DFT results

TlInSSe (space group P4/mmm) ((100) plane strained biaxially by +3.6%) was studied in PET-MAD-S 1.6 (machine-learned potential), where its E(ε) − E(0) equals 14.73 meV atom⁻¹ and its ⟨σ<sub>∥</sub>⟩ (tension positive) equals 2.582 GPa.

α-tin monoxide (+2% biaxial strain in (001), no Poisson relaxation) was studied in vdW-DF (remark: doubtful: it relaxed to a cell whose proportions differ from the given one's by over 8%), where its E(ε) − E(0) equals 6.981 meV atom⁻¹ and its ⟨σ<sub>∥</sub>⟩ (tension positive) equals 2.467 GPa.

Within GFN1-xTB (tight binding), 3R graphite (carbon) (+1.5% biaxial strain in (0001), no Poisson relaxation) is found to have an E(ε) − E(0) of 17.26 meV atom⁻¹ and a ⟨σ<sub>∥</sub>⟩ (tension positive) of 20.76 GPa.

Within PET-OMat-S (machine-learned potential), an ultrathin sheet of TiPBr (uniaxial strain of +3% in the sheet plane, transverse to the shortest primitive vector, no Poisson relaxation) is found to have an E(ε) − E(0) of 9.468 meV atom⁻¹ and an in-plane uniaxial stress (+ tensile, − compressive) of 3.299 N/m.

Nb<sub>5</sub>C<sub>2</sub>N<sub>3</sub> (space group R-3m) ((10-10) plane strained biaxially by +1%) was studied in GGA-PBE, where its E(ε) − E(0) equals 3.584 meV atom⁻¹ and its ⟨σ<sub>∥</sub>⟩ (tension positive) equals 5.163 GPa.

Within GGA-PBE, Sr<sub>2</sub>AlTaO<sub>6</sub> (strontium aluminum tantalate) (space group C2/m) (+3% uniaxial strain parallel to [010]) is found to have an E(ε) − E(0) of 9.182 meV atom⁻¹ and a σ<sub>uniaxial</sub> (tensile > 0) of 7.905 GPa.

CoPtNi2Si4 (space group Pm) (+1% biaxial strain in the (001) plane) was studied in GFN1-xTB (tight binding) (remark: doubtful: it relaxed to a cell whose proportions differ from the given one's by over 8%), where its E(ε) − E(0) equals 1.543 meV atom⁻¹ and its ⟨σ<sub>∥</sub>⟩ (tension positive) equals 1.638 GPa.

HfNbNO<sub>3</sub> (space group P2<sub>1</sub>) ((001) plane strained biaxially by -1%) was studied in SevenNet-l3i5 (machine-learned potential), where its E(ε) − E(0) equals 2.672 meV atom⁻¹ and its ⟨σ<sub>∥</sub>⟩ (tension positive) equals -3.765 GPa.

Within PET-OMAD-S (machine-learned potential), the barium aluminum germanide BaAlGe (space group P-6m2) ((0001) plane strained biaxially by +1.5%) is found to have an E(ε) − E(0) of 4.504 meV atom⁻¹ and a ⟨σ<sub>∥</sub>⟩ (tension positive) of 1.671 GPa.

Within SevenNet-l3i5 (machine-learned potential), vacancy-ordered double perovskite K2PtBr6 (space group Fm-3m) (+1.5% biaxial strain in the (001) plane) is found to have an E(ε) − E(0) of 0.706 meV atom⁻¹ and a ⟨σ<sub>∥</sub>⟩ (tension positive) of 0.223 GPa.

ordered W<sub>0.375</sub>Mo<sub>0.625</sub>N (space group Cm) ((001) plane strained biaxially by +1%) was studied in PET-OMat-S (machine-learned potential), where its E(ε) − E(0) equals 2.937 meV atom⁻¹ and its ⟨σ<sub>∥</sub>⟩ (tension positive) equals 4.718 GPa.

Within GGA-PBEsol, tetragonal strontium magnesium molybdate (-2.4% uniaxial strain parallel to [100]) is found to have an E(ε) − E(0) of 4.550 meV atom⁻¹ and a σ<sub>uniaxial</sub> (tensile > 0) of -5.040 GPa.

Sc3Al2N5 (space group R-3m) (-0.5% uniaxial strain along [0001]) was studied in GGA-PBEsol, where its E(ε) − E(0) equals 0.404 meV atom⁻¹ and its σ<sub>uniaxial</sub> (tensile > 0) equals -2.376 GPa.

Within PW91, HfN (hafnium nitride) (space group P6<sub>3</sub>/mmc) ((0001) plane strained biaxially by -0.5%) (remark: doubtful: it includes the strain energy of another functional's geometry) is found to have an E(ε) − E(0) of 5.387 meV atom⁻¹.

Within GGA-PBE, ZnSiO3 (space group C2/m) (-2.4% biaxial strain in the (010) plane, other dimensions held) (remark: doubtful) is found to have an E(ε) − E(0) of 16.54 meV atom⁻¹.

Within LDA, ordered Ga<sub>0.5</sub>Al<sub>0.5</sub>Sb (space group R3m) (-1.5% uniaxial strain parallel to [0001]) is found to have an E(ε) − E(0) of 2.000 meV atom⁻¹ and a σ<sub>uniaxial</sub> (tensile > 0) of -1.521 GPa.

Within CHGNet 0.3.0 (machine-learned potential), BaSrTi<sub>2</sub>O<sub>6</sub> (BST50) (space group Fm-3m) (-3% biaxial strain in (111), no Poisson relaxation) is found to have an E(ε) − E(0) of 29.95 meV atom⁻¹ and a ⟨σ<sub>∥</sub>⟩ (tension positive) of -13.68 GPa.

Within PET-OMat-S (machine-learned potential), A15 V<sub>3</sub>Ge (-0.75% uniaxial strain parallel to [001]) is found to have an E(ε) − E(0) of 0.253 meV atom⁻¹ and a σ<sub>uniaxial</sub> (tensile > 0) of -0.784 GPa.

Pb2ZrNbO6 (space group P4mm) (+2.4% biaxial strain in the (001) plane, other dimensions held) was studied in SevenNet-l3i5 (machine-learned potential), where its E(ε) − E(0) equals 14.74 meV atom⁻¹ and its ⟨σ<sub>∥</sub>⟩ (tension positive) equals 6.270 GPa.

GeY<sub>2</sub>S<sub>4</sub> (space group I-4m2) (+1.5% uniaxial strain parallel to [001]) was studied in GGA-PBE, where its E(ε) − E(0) equals 1.748 meV atom⁻¹ and its σ<sub>uniaxial</sub> (tensile > 0) equals 1.605 GPa.

Within MACE-MPA-0 (machine-learned potential), TaNiAl<sub>2</sub> intermetallic (space group I-4m2) (-1.5% uniaxial strain parallel to [001]) is found to have an E(ε) − E(0) of 1.225 meV atom⁻¹ and a σ<sub>uniaxial</sub> (tensile > 0) of -1.741 GPa.

the nickel tin antimonide Ni<sub>3</sub>Sn<sub>3</sub>Sb (space group Cm) ((100) plane strained biaxially by +0.5%) was studied in PET-OMat-S (machine-learned potential), where its E(ε) − E(0) equals 0.510 meV atom⁻¹ and its ⟨σ<sub>∥</sub>⟩ (tension positive) equals 0.830 GPa.

W2SSe3 (space group C2/m) (+2% biaxial strain in the (100) plane) was studied in MACE-MPA-0+D3(BJ) (machine-learned potential), where its E(ε) − E(0) equals 11.88 meV atom⁻¹ and its ⟨σ<sub>∥</sub>⟩ (tension positive) equals 4.652 GPa.

orthorhombic NiGe (space group Pnma) (+1% biaxial strain in the (001) plane) was studied in MACE-MPA-0 (machine-learned potential), where its E(ε) − E(0) equals 1.466 meV atom⁻¹ and its ⟨σ<sub>∥</sub>⟩ (tension positive) equals 1.688 GPa.